| compound | system | method | remark | result |
|---|---|---|---|---|
| wurtzite AlN containing 8.33 at.% gallium relative to total cations | σ = 0, monodomain, single SQS configuration, Al44Ga4N48 | r2SCAN+rVV10 | not checked against measurements | piezoelectric stress constant e33 1.42 C m⁻²; piezoelectric stress constant e31 -0.58 C m⁻²; piezoelectric stress constant e15 -0.32 C m⁻²; piezoelectric stress constant e31,f of a clamped thin film -0.97 C m⁻² |
| wurtzite AlN containing 4.17 at.% gadolinium relative to total cations | σ = 0, monodomain, single SQS configuration, Al46Gd2N48 | r2SCAN | not checked against measurements | piezoelectric stress constant e33 1.50 C m⁻²; piezoelectric stress constant e31 -0.58 C m⁻²; piezoelectric stress constant e15 -0.34 C m⁻²; piezoelectric stress constant e31,f of a clamped thin film -1.04 C m⁻² |
| Hf0.5Zr0.5O2, polar orthorhombic phase (Pca21) | (101) film, -2% biaxial strain, Hf16Zr16O64 SQS cell, single domain, axis 1 = long axis, axis 3 ∥ P (fluorite reference) | r2SCAN+rVV10 | not checked against measurements | piezoelectric stress constant e33 -1.83 C m⁻²; piezoelectric stress constant e31 -1.45 C m⁻²; piezoelectric stress constant e32 -2.01 C m⁻²; piezoelectric stress constant e15 -0.24 C m⁻²; piezoelectric stress constant e24 0.66 C m⁻² |
| vacancy-compensated Ba-doped Pca2₁ ZrO2, Ba on 6.25% of cation sites and vacancies on 3.12% of O sites | (001) film, 0% biaxial strain, Zr30Ba2O62 SQS cell, single domain, axis 1 = long axis, axis 3 ∥ P (fluorite reference) | r2SCAN | not checked against measurements | piezoelectric stress constant e33 -1.55 C m⁻²; piezoelectric stress constant e31 -1.88 C m⁻²; piezoelectric stress constant e32 -2.37 C m⁻²; piezoelectric stress constant e15 -0.45 C m⁻²; piezoelectric stress constant e24 0.50 C m⁻² |
| polar orthorhombic (Pca21) Hf0.5Zr0.5O2 with Al on 12.5% of the cation sites and W on 6.25% of the cation sites | stress-free, one quasi-random Hf13Zr13Al4W2O64 cell, single domain, axis 1 the long one and 3 along the polarization as counted from fluorite | PBEsol | not checked against measurements | piezoelectric stress constant e33 -2.08 C m⁻²; piezoelectric stress constant e31 -3.08 C m⁻²; piezoelectric stress constant e32 -2.21 C m⁻²; piezoelectric stress constant e15 -0.62 C m⁻²; piezoelectric stress constant e24 0.73 C m⁻² |
| vacancy-compensated Ca-doped Pca2₁ Hf0.5Zr0.5O2, Ca on 9.38% of cation sites and vacancies on 4.69% of O sites | fully relaxed, one Zr15Hf14Ca3O61 special quasirandom structure (SQS), single-domain, x_1 along the long axis and x_3 along P, with P referenced to fluorite | r2SCAN | not checked against measurements; the polar phase is strongly distorted; a more distorted form of the stress-free polar phase is lower | piezoelectric stress constant e33 -0.77 C m⁻²; piezoelectric stress constant e31 0.70 C m⁻²; piezoelectric stress constant e32 -2.34 C m⁻²; piezoelectric stress constant e15 0.17 C m⁻²; piezoelectric stress constant e24 0.53 C m⁻² |
| polar orthorhombic (Pca21) ZrO2 with Lu on 12.5% of the cation sites and compensating vacancies on 3.12% of the O sites | stress-free, one quasi-random Zr28Lu4O62 cell, single domain, axis 1 the long one and 3 along the polarization as counted from fluorite | PBEsol | not checked against measurements; functionals disagree widely | piezoelectric stress constant e33 -0.51 C m⁻² |
| magnesium- and zirconium-codoped wurtzite AlN, with 4.17% and 4.17% of cation sites occupied, respectively | σ = 0, monodomain, single SQS configuration, Al44Mg2Zr2N48 | LDA | not checked against measurements | piezoelectric stress constant e33 1.88 C m⁻²; piezoelectric stress constant e31 -0.70 C m⁻²; piezoelectric stress constant e15 -0.36 C m⁻²; piezoelectric stress constant e31,f of a clamped thin film -1.39 C m⁻² |
| wurtzite Al0.67Sc0.33N with B on 8.33% of the cation sites | (0001) film at -2% biaxial strain, one quasi-random Al28Sc16B4N48 cell, single domain | r2SCAN+rVV10 | not checked against measurements | piezoelectric stress constant e33 1.58 C m⁻²; piezoelectric stress constant e31 -0.76 C m⁻²; piezoelectric stress constant e15 -0.41 C m⁻²; piezoelectric stress constant e31,f of a clamped thin film -1.64 C m⁻² |
| wurtzite GaN alloyed with Sc at 41.7% of cation sites, with Sc filling contiguous (0001) planes in turn | single-domain configuration, supercell of Ga28Sc20N48, σ_ij = 0 for all components | HSE06 | not checked against measurements | piezoelectric stress constant e33 1.08 C m⁻²; piezoelectric stress constant e31 -0.36 C m⁻²; piezoelectric stress constant e15 -0.31 C m⁻²; piezoelectric stress constant e31,f of a clamped thin film -0.83 C m⁻² |
| polar orthorhombic Hf0.5Zr0.5O2 whose cation sites are 12.5% Y and 6.25% Ti, with 3.12% of the O sites vacant to compensate | fully relaxed, one Hf13Zr13Y4Ti2O62 special quasirandom structure (SQS), single-domain, x_1 along the long axis and x_3 along P, with P referenced to fluorite | r2SCAN | not checked against measurements | piezoelectric stress constant e33 -0.58 C m⁻²; piezoelectric stress constant e31 -0.76 C m⁻²; piezoelectric stress constant e32 -0.65 C m⁻²; piezoelectric stress constant e15 -0.02 C m⁻²; piezoelectric stress constant e24 0.75 C m⁻² |
| wurtzite GaN containing 8.33 at.% gadolinium relative to total cations | (0001) film, -3% epitaxial strain, one Ga44Gd4N48 SQS supercell, single-domain state | PBEsol | not checked against measurements | piezoelectric stress constant e33 0.48 C m⁻²; piezoelectric stress constant e31 -0.68 C m⁻²; piezoelectric stress constant e15 -0.48 C m⁻²; piezoelectric stress constant e31,f of a clamped thin film -0.83 C m⁻² |